Computed values

Formula & Case & Functional & Remark & Result \\
\hline
clean (0001) surface of ruthenium & reaction Hf(NMe2)4 → Hf(NMe2)3* + NMe2* (Hf(NMe2)4 = tetrakis(dimethylamido)hafnium) at a full inhibitor layer of hexamethyldisilazane (bound by SiMe3(NHSiMe3) → Si2C6H18N* + ½ H2; 1.9 per nm²), lateral cell area: 1.57 nm² & r²SCAN+rVV10 & an unconfirmed saddle; the inhibitors move aside, over an unknown barrier & reacting Hf-N distance at the transition state 3.49 Å; reacting N-Ru distance at the transition state 2.06 Å \\
O⁻ + AsBr2⁺ ion-pair channel of gas-phase AsOBr2 under electron impact & - & CCSD(T)//ωB97X-D3(BJ) & not checked against measurements & thermochemical threshold energy at 0 K 10.36 eV \\